Q: What does r2SCAN give for cleavage on the (0001) plane of GeTe (R3m) (polar rhombohedral structure, cut between atomic planes 2.24 Å apart, with Ge outermost on one side and Te on the other)?
A: The rigid separation energy (at a rigid opening of 1.05 Å) is 0.223 J/m², the rigid separation energy (at a rigid opening of 1.4 Å) is 0.303 J/m², the rigid separation energy (at a rigid opening of 1.9 Å) is 0.392 J/m², the rigid separation energy (at a rigid opening of 2.6 Å) is 0.467 J/m² and the rigid separation energy (at a rigid opening of 3.6 Å) is 0.511 J/m².

Task: estimate the RPBE on r2SCAN geometries result for Ag solute in Nb<sub>4</sub>N<sub>3</sub> (I4/mmm) (rich limits from the elemental reference phases or the onset of spontaneous vacancy formation, neglecting secondary compound phases) (remark: the same calculation in r2SCAN missed its lab check).
Answer: equilibrium activation energy of diffusion by Nb vacancies, from its most stable site (Nb-rich) 4.42 eV and equilibrium activation energy of diffusion by Nb vacancies, from its most stable site (N-rich) 3.04 eV